When tetragonal NbV₃Ir₄ (space group #139) is calculated with r2SCAN meta-GGA, the ΔE_f is -0.55 eV atom⁻¹.
We ran r2SCAN meta-GGA on a two-dimensional crystal of monoclinic HfPt₄S₄Se₆ (space group #12) (1 layer) (remark: doubtful: it includes the strain energy of another functional's geometry) and found that its ΔE_f is -0.69 eV atom⁻¹.